Q: What does r2SCAN meta-GGA give for a Cl atom occupying an O lattice site (Cl_O) (next to 2 Y) in orthorhombic BaY2O4 [Cmcm, no. 63] (1 in 16) (remark: doubtful)?
A: The substitution energy is 3.31 eV.

Q: What does PET-OMat-S (machine-learned potential) give for RbK3Na2As2 [P3m1]?
A: The formation energy from the elements is -0.36 eV/atom.